Calculated properties

At the DFT-PBE level, ordered Zr0.5Ti0.5Si in P2/m shows an average volume per atom of 16.4 Å³/atom.
According to SevenNet-l3i5 (machine-learned potential), TiSi3O8 in C2 has an average volume per atom of 17.8 Å³/atom.
At the PET-OMAD-S (machine-learned potential) level, CuAlTe2 (copper aluminum ditelluride) in P3m1 (-2% (0001) biaxial strain) shows an average volume per atom of 26.4 Å³/atom.
At the PET-OMat-S (machine-learned potential) level, SnSiGeO6 in P1 shows an average volume per atom of 15.2 Å³/atom.
According to PET-OMAD-S+D3(BJ) (machine-learned potential), Sn3S4Se2 in Cm (-2.25% (001) biaxial strain) has an average volume per atom of 21.5 Å³/atom.
At the DFT-r2SCAN level, Ga2AsBi in P-4m2 (-2.25% biaxial strain in the (110) plane) shows an average volume per atom of 26.5 Å³/atom.
According to PET-MAD-S 1.6 (machine-learned potential), TiMoN2 in P-6m2 has an average volume per atom of 9.6 Å³/atom.
At the PET-OMAD-S (machine-learned potential) level, ordered Ge0.25Si0.75 in R3 shows an average volume per atom of 20.6 Å³/atom.